DFT results

KAuTe in P6_3/mmc, no. 194, tellurium-site chlorine (Cl_Te), 1 in 8 | HSE06 | calculated energy gap between occupied and unoccupied states 0.000 eV
Ta2RuNiSi2 (11-20) in R3m, no. 160, 10.2 Å film | SCAN+rVV10 (remark: doubtful: it includes the strain energy of another functional's geometry) | surface energy σ 2.83 J m-2